SOGGA gives a neutral Se vacancy (next to 1 Sn and 2 Ta) in TaSn3S4Se4 (space group P2/m) (24-atom cell, from the pure elements) (remark: doubtful: it includes the strain energy of another functional's geometry) a defect formation energy of 1.7 eV.

LDA predicts that a neutral V vacancy (site 5 of 9) in V9S8 (space group P1) (34-atom cell, V-rich) (remark: doubtful: it includes the strain energy of another functional's geometry) has a defect formation energy of 2.2 eV.

r²SCAN gives a neutral manganese antisite on the tin site (MnSn) in Zr₆MnSn₂ (space group #189) (27-atom host supercell, chemical potentials taken from the elemental phases) (remark: doubtful: the cells may be in different spin or electronic states, so their differences needn't come from the stated change) a defect formation energy of 1.2 eV.

rev-vdW-DF2 predicts that neutral interstitial boron (Bᵢ) in La₂RuSi (space group #160) (28-atom host supercell, chemical potentials taken from the elemental phases) (remark: doubtful: it includes the strain energy of another functional's geometry) has a defect formation energy of 0.9 eV.

PBEsol gives neutral interstitial oxygen (Oᵢ) in WGeSi (space group #107) (36-atom host supercell, chemical potentials taken from the elemental phases) (remark: doubtful: it relaxed to a cell whose proportions differ from the given one's by over 8%) a defect formation energy of 1.4 eV.

r²SCAN gives a neutral molybdenum-site vacancy (VMo) (next to 8 Mo) in Ta₃Mo₅ (space group #229) (supercell of 32 atoms, under molybdenum-rich conditions) a defect formation energy of 4.7 eV.

PBEsol gives a neutral antimony antisite on the copper site (SbCu) in Zr₅CuSb₃ (space group #193) (36-atom host supercell, chemical potentials taken from the elemental phases) a defect formation energy of -0.6 eV.

PET-MAD-S 1.6 (machine-learned potential) predicts that a neutral lanthanum-site vacancy (VLa) (next to 1 Ge, 2 P and 3 Te) in La₄GePTe₂ (space group #10) (32-atom host supercell, chemical potentials taken from the elemental phases) has a defect formation energy of 3.9 eV.